Simulation summary

Formula & Space group & Case & Theory & Change in total cell magnetisation on addition of one silver atom [Bohr magnetons] \\
\hline
Mg$_{14}$SiTe$_{16}$ & Cmm2, #35 & interstitial Ag & r2SCAN+rVV10 & 0.97 \\
TaReO6 & P21 & interstitial Ag & BEEF-vdW & 0.00 \\
MgSnSe$_{3}$ & Fddd, #70 & interstitial Ag & r2SCAN+rVV10 & 0.00 \\
Mg14GeTe16 & Cmm2 & interstitial Ag & r2SCAN+rVV10 & 0.75 \\